crystal & space group & case & functional & remark & result \\
\hline
Ge2SSe3 & C2/m & - & rVV10 & - & V/N 23 Å3/atom \\
InSiTe3 & P-31m & uniaxial strain ε = -2.4% along [1-100] & r2SCAN+D3(BJ) & without LO-TO splitting & top zone-centre optical mode 491 cm^-1 \\
SrBe2P2 & I4/mmm & - & SCAN & - & computed minimum vertical band gap 1.139 eV \\
ZnSiBi2 & I-42d & - & r2SCAN & metallic, and in good metals electrons carry most of the heat; the lattice part leaves out scattering by electrons, so may be too high & lowest optical phonon frequency at Γ (imaginary shown as negative) 35.64 cm^-1; mean κ_lat (T = 300 K) 9.875 W/(m·K); 300 K lattice thermal conductivity (LTC) transverse to the c axis 9.937 W/(m·K); lattice thermal conductivity in the c direction at 300 K 9.752 W/(m·K); lattice thermal conductivity (κxx + κyy + κzz)/3 at 300 K with one isotope per element 10.03 W/(m·K) \\
Na2LiAg2AuC6 & C2 & - & HISS & - & hole effective mass mh* harmonically averaged over directions 2.072 m0; arithmetic mean of the Voigt and Reuss shear moduli 15.84 GPa; Young's modulus (Voigt–Reuss–Hill average) 41.26 GPa; maximum phonon frequency at Γ (simulation cell) 2117 cm^-1; ΔH_mix relative to Na2LiAg3C6 (R32) and Na2LiAu3C6 (R32) -1.799 meV/atom; Voigt-Reuss-Hill Poisson ratio ν_VRH 0.302 \\
TaNbMoNi & F-43m & - & PBEsol & without LO-TO splitting & top zone-centre optical mode 226 cm^-1 \\
Mg2GeTe4 & I-42m & - & PBEsol & - & V/N 34 Å3/atom \\
MgSnP2O8 & C2/m & -0.5% biaxial strain in the (100) plane & PBEsol & - & E(ε) − E(0) 0.381 meV/atom; mean in-plane stress σ∥ (positive = tensile) -1.072 GPa \\
HfZr4WN6 & P3m1 & - & WC & doubtful: it includes the strain energy of another functional's geometry & heat of formation -1.8 eV atom⁻¹ \\
Te2SeSO8 & Cm & - & PBEsol & - & electron band mass 0.51 m0 \\
InAl2As3 & Imm2 & - & PBEsol0 & - & computed band gap 2.4 eV \\
YbHgSn & P6_3mc & (0001) plane strained biaxially by +2%, remaining dimensions unchanged & r2SCAN & doubtful & density of states within about 0.2 eV of the Fermi energy 0.810 states/eV per atom \\
AuCu2Zn & I-4m2 & - & LAK & - & heat of formation -0.1 eV atom⁻¹ \\
ordered AlP0.2As0.8 & I-4 & - & GFN1-xTB (tight binding) & - & V/N 22 Å3/atom \\
Sc4In2AlN7 & R3m & - & PET-MAD-S 1.6+D3(BJ) (machine-learned potential) & - & V/N 11 Å3/atom \\
Pd2InF8 & C2/m & +1% uniaxial strain along [010], other dimensions held & HISS & - & computed band gap 0.0 eV \\